Q: What does r2SCAN+rVV10 give for Cs2BiTe3 (Cmcm)?
A: The reflectance at 450 nm is 35 %, the reflectance at 550 nm is 25 %, the reflectance at 633 nm is 37 % and the reflectance at 650 nm is 38 %.